DFT results

Compound	Symmetry	Case	Theory	Remark	G_Hill [GPa]	Young's modulus (Voigt–Reuss–Hill average) [GPa]	Elastic stiffness constant C11 [GPa]	Elastic stiffness constant C12 [GPa]	Elastic stiffness constant C13 [GPa]	Elastic stiffness constant C33 [GPa]
tetragonal Cd2CuV	P4/mmm, tetragonal	constrained to the VCuGa2 lattice	PET-OMat-S (machine-learned potential)	doubtful: a control may not isolate what it is meant to, or may not be quite as described	78.65	216.4	365.7	242.2	269.6	314.7
Ta5Ni	P4/mmm	-	EAM (force field)	-	58.30	156.8	210.2	148.2	141.9	232.1